DFT results

| Compound | System | Method | Remark | Transition level above valence band of bixbyite In2O3 (0/-1) [eV] | Transition level below conduction band of bixbyite In2O3 (0/-1) [eV] | Transition level above valence band of amorphous Al2O3 (0/-1) [eV] | Transition level below conduction band of amorphous Al2O3 (0/-1) [eV] | Transition level above valence band of bixbyite In2O3 (0/-2) [eV] | Transition level below conduction band of bixbyite In2O3 (0/-2) [eV] |
|---|---|---|---|---|---|---|---|---|---|
| O interstitial near the amorphous Al$_{2}$O$_{3}$/bixbyite In$_{2}$O$_{3}$(001) interface | 0.0 Å into the amorphous Al2O3 from interface 2, bonded to 1 Al + 1 In + 1 O at charge +2, bonded to 4 In at charge -2 | HSE06 | one site in one model; one charge is only metastable; the defect moves or rebonds away from this site; its depth differs with its charge; this method missed its lab check | 3.10 | -0.50 | 2.64 | 2.80 | 2.63 | -0.03 |